Simulation summary

crystal	space group	functional	D(E) averaged from about 0.2 eV below to about 0.2 eV above E_F [states/eV per atom]	average electron speed at the Fermi level [10⁵ m/s]
AuSn	P21/m	LAK	0.394	10.65